Computed values

ωB97X-D3(BJ) run on product-side complex on the gas-phase ligand-exchange pathway from MoH₃Cl₂ + SiH₄ to MoH₄Cl + SiH₃Cl, multiplicity = 2 finished: Mo–H Mayer bond order (longer extra bond linking the reactants) = 0.18, length of the additional H-Si bond between the two reactants = 2.03 angstrom, Mayer bond order (MBO) of the additional H–Si bond linking the reactants = 0.21, Hirshfeld group charge Q of the atoms originating from the first reactant = -0.12 e, Nα − Nβ on the first reactant fragment = 0.87